Tb7RhI12 [R-3] / r2SCAN+rVV10 / B/G: 1.44 / P-wave velocity VP: 2.48 km s⁻¹ / shear sound velocity: 1.49 km s⁻¹ / average acoustic velocity: 1.64 km s⁻¹ / θ_Debye: 147 K / glass limit of κ_lat: 0.27 W m-1 K-1
Ag2BiSbSe4 [I-4m2] / r2SCAN / interband ε2 at 0.5 eV: 40 / interband ε2 at 0.75 eV: 39 / interband ε2 at 1 eV: 35 / interband ε2 at 1.25 eV: 24 / interband ε2 at 1.5 eV: 22 / interband ε2 at 2 eV: 20
PaOSeCl [R3m] / r2SCAN+rVV10 / Se 4p orbital occupancy per atom: 4.2 / Se 4p-band center vs. VBM (occupied states): -1.22 eV / Cl 3p orbital occupancy per atom: 5.3 / Cl 3p-band center vs. VBM (occupied states): -2.90 eV
CuScSnTe2Se [Cmcm] / r2SCAN / convex hull distance ΔE_hull: 103 meV per atom / cohesive energy Ec: 3.80 eV atom⁻¹ / mass per unit volume: 6.26 g/cm^3 / E_form (SOC): -0.747 eV atom⁻¹